Computed values

LiMgIr4Sn4 (space group Pmm2) (+0.75% biaxial strain in the (001) plane) was studied in r2SCAN, where its largest Mg–ligand distance in the first coordination shell equals 3.249 Å and its strain perpendicular to the (001) plane equals -0.890 %.
Cd3 Mg4 Mn1 S4 Te4 (space group Cm) ([010] axis strained uniaxially by +1.5%) was studied in r2SCAN, where its largest Mg–ligand distance in the first coordination shell equals 2.783 Å and its mean lateral strain ε_lat equals -0.533 %.
Within r2SCAN, Ag1 Cu1 Mg1 Zn6 (space group Cm) (biaxially strained by +0.75% in the (010) plane) is found to have a largest Mg–ligand distance in the first coordination shell of 2.880 Å and a strain perpendicular to the (010) plane of -0.756 %.
Within PBEsol, Mg3CdF8 (space group Cmmm) (+1.5% biaxial strain in the (100) plane) is found to have a largest Mg–ligand distance in the first coordination shell of 2.085 Å and a strain perpendicular to the (100) plane of -0.770 %.